Simulation summary

crystal; symmetry; case; theory; remark; calculated band gap [eV]
PtCd2Zn; Pmm2; -; PBEsol; -; 0.00
MoSeTe; -; sheet, bilayer, 180° twist, Te on top of Mo; rev-vdW-DF2; -; 0.70
Tl2Al2SSe3; P3m1; -; PBE+D3(BJ); -; 0.63
CdHgSe2; P3m1; 1 + 1 superlattice; HSE06; -; 0.31
PbTl2GeTe2; -; sheet, bilayer, 180° twist, Te on top of Tl; PBE+D3(BJ); -; 0.00
Au3CuSn4; P2/m; -; PBEsol; -; 0.00
WS2; -; sheet, two layers, turned 180°, S over W; PBEsol0; -; 2.55
MgZnCd2Te4; P-4m2; 1 + 1 superlattice; LDA; -; 1.00
CrFeTe2; Pmmn; (2,2) superlattice; PBEsol; -; 0.00
La2AlGaO6; P4/mmm; (2,2) superlattice; HSE06+D3(BJ); -; 4.84
BiSbSe2Te; -; sheet, two layers, parallel, Se over Te; LDA; -; 0.52
SnGeSeS; Pm; (3,3) superlattice; HSE06; doubtful: differences from other cells or methods may come from unequal k-meshes, smearings or other settings; 0.44
ZrSnSSe3; P3m1; (2,2) superlattice; HSE06@PBE; -; 1.05
InGaSe2; -; sheet; HSEsol; -; 2.44
InS; -; sheet, two layers, turned 180°, S over In; r2SCAN+rVV10; -; 1.85
In3GaTe2SeS; P3m1; (2,2) superlattice; HSE06@PBE; doubtful: a single step from semilocal orbitals may not be sound here; 0.54